Simulation summary

single Cd atom on free-standing graphene with a divacancy, 4 rim atoms replaced by N and O in turn, where it lands by r²SCAN+rVV10 (remark: this method missed its lab check) → out-of-plane distance from the center plane of the sheet 1.52 Å
HZO (Pc), scandium-for-hafnium substitution, polar orthorhombic phase, Hf and Zr in alternate (001) planes, charge +1, spin 1, about C1 symmetry, nucleus: O with 2 Zr at 2.03 to 2.26 Å and 1 Hf at 2.12 Å, 2.57 Å from the atom with the most spin by r²SCAN on HSE06 geometries (remark: a lower, rearranged state exists) → ¹⁷O quadrupole coupling constant 2.01 MHz, atomic spin population (Voronoi partitioning) 0.118 electrons
single adsorbed cobalt atom on (111)-oriented aluminum strained 1.5% in biaxial tension by r²SCAN+rVV10 (remark: not checked against measurements; the adatom is metastable, as it's lower once it enters or rearranges the surface; functionals disagree on its spin) → hopping barrier along the easiest diffusion direction 0.152 eV
interstitial H near the interface of SiO2 on Si0.5Ge0.5(001) strained to Si, 0.4 Å into the amorphous SiO2 from interface 2, bonded to 1 Si at charge +1, bonded to 1 Si at charge -1 by HSE06 (remark: one site in one model; includes a wider rearrangement of the stack; its rebonding leaves an atom further out short of a bond; its depth differs with its charge; this method missed its lab check; includes rebonding) → vertical charge transition level above the Si0.5Ge0.5 VBM (charge 0 → +1) -0.13 eV, Franck-Condon relaxation energy in charge state +1 after the vertical transition from 0 0.42 eV, ΔQ (+1/0) 12.2 amu^½ Å
cubic BAs (F-43m), interstitial H, net spin 1 μB at charge 0 and 0 μB at charge -1, in a metastable form at charge -1 by r²SCAN + one-dimensional multiphonon theory with HSE06 coupling (remark: such values missed their lab check badly, and real capture can be far faster) → σ_n(T = 300 K) for direct multiphonon capture of an electron at a defect of charge 0 7.9e-15 cm²
gas-phase dissociative electron attachment e⁻ + La(SiMe3)Cl2 → LaCl2 + SiMe3⁻ by r²SCAN-D4//ωB97X-D3(BJ) (remark: not checked against measurements) → reaction threshold energy from thermochemistry at 0 K 1.45 eV
sapphire (alumina), tungsten-for-aluminum substitution, net spin 0 μB at charge +3 and 1 μB at charge +2 by DD-r²SCAN (remark: a lower state was found) → (2+/3+) CTL above the VBM 3.09 eV, (2+/3+) CTL below the CBM 7.06 eV
Ru(CH3)Cl3 adsorbed on Al/Ru-terminated RuAl(110) by RPBE//rev-vdW-DF2 (remark: the same calculation in rev-vdW-DF2 missed its lab check) → ΔE_form (ref. Ru(s), CH4(g), HCl(g), H2(g)) -0.74 eV
Si3N4 on polar Al0.25Ga0.75N surfaces, Si atom (bonded to 3 N at 1.73 to 1.78 Å and 1 Si at 2.44 Å; 1.4 Å from the defect's centre; 4.8 Å into the amorphous Si3N4 from the interface at the N face (000-1) of Al0.25Ga0.75N) at an N vacancy (charge +1; 5.3 Å into the amorphous Si3N4 from the interface at the N face (000-1) of Al0.25Ga0.75N) in a stack by r²SCAN ΔSCF on HSE06 geometries (remark: atoms' shifts narrowly missed their lab check; one small model of the interface; includes a wider rearrangement of the stack; the frozen core made Si's shifts 12% too large in test molecules) → defect-induced shift in the Si 2p binding energy of the same atom -0.41 eV
SiCl2F2(ads) → SiCl2F(ads) + F(ads) on CoSi2(110) with mixed Co/Si termination by RPBE//rev-vdW-DF2 (remark: DFT didn't follow the whole path; the reactant is unbound in this method, so this means little) → intrinsic activation energy of the surface step, from the adsorbed reactant 1.30 eV
4H-silicon carbide, complex of an aluminum-for-silicon substitution and a germanium-for-silicon substitution, 4H polytype, charge 0, spin 1/2, on the hexagonal site of Si and the hexagonal site of Si, about C1 symmetry, nucleus: Si with 4 C at 1.88 to 1.89 Å, 7.88 Å from the atom with the most spin by r²SCAN on HSE06 geometries (remark: probably depends on the cell's size; rough, as it's sensitive to the k-mesh; the isotropic part lacks core polarization) → isotropic hyperfine constant a(²⁹Si) 10.2 MHz, ²⁹Si dipolar hyperfine coupling T (A∥ = a_iso + 2T) -1.73 MHz
Si0.5Ge0.5(100)-2×1 with one H saturating the dangling bond of each dimer atom, etch step (*Si)2(*SiH)Ge(OH) + H2O(g) + H2O(g) → (*Si)2Ge(OH)2 + *SiH2 + H2O(g) (H2O breaking the Ge-Si dimer bond, with a second H2O as the proton's relay), at the Ge that starts bonded to O at 1.81, Si at 2.40, Si at 2.41 and Si at 2.46 Å, whose 2.46 Å bond breaks, 1.22 nm² cell by HSE06-D3(BJ)//r²SCAN+rVV10 with a ωB97M-V cluster correction (remark: not checked against measurements; one random arrangement of the alloy) → simultaneous adsorption energy of both reactant molecules (below zero when bound) -0.91 eV, reaction energy ΔE_r (free reactants → free products) -0.38 eV, E(adsorbed products) − E(separated reactants) -0.67 eV, desorption energy E_des of the volatile product 0.29 eV
cubic diamond (carbon), substitutional oxygen, charge -1, Cs but nearly C2v symmetry, atom: the defect's O, with 2 C as neighbours by PBEsol at r²SCAN's lattice → highest single-atom vibrational wavenumber with all other atoms frozen 818 cm^-1
wurtzite gallium nitride (P63mc), complex of an arsenic-for-nitrogen substitution and a fluorine-for-nitrogen substitution, charge +1, spin 1/2, about C1 symmetry, nucleus: N with 4 Ga at 1.92 to 1.96 Å, 3.37 Å from the atom with the most spin, mean of 2 alike by r²SCAN on HSE06 geometries (remark: this charge is never the stable one; in a test radical the isotropic part was over 25% off the all-electron value) → ¹⁴N Fermi contact hyperfine constant 21.3 MHz, ¹⁴N dipolar HFCC A_dip (A∥ = A_iso + 2A_dip) 3.21 MHz
Ru(cyclo[CCHCHCHCHCH]) adsorbed on Ru/Si-terminated CsCl-type RuSi(110) precovered with 14.4 Si per nm², 0.97 nm² cell by optB88-vdW//rev-vdW-DF2 (remark: the same calculation in rev-vdW-DF2 missed its lab check on clean surfaces; the surface itself rearranges) → reaction energy of formation from solid ruthenium, gaseous CH4 and gaseous H2 5.81 eV
(OH + H)/Si(100)-(2×1) (one pair per dimer, all OH on one side of the row), Cl atom (in a molecule with no bond to the surface; bonded to 3 F) of intact adsorbed ClF3, coverage 0.85 per nm² by HSE06 ΔSCF on r²SCAN+rVV10 geometries (remark: not checked against measurements; the surface is metastable, as it has a lower form; at best metastable, as a reacted form is lower; less sure, as electrons probably drifted into a level that the hole pulls down; a charge-transfer final state, so the main line may lie higher; functionals disagree widely) → Cl 2p3/2 BE shift from Cl with 3 bonded F neighbors in ClF3 vapor -5.18 eV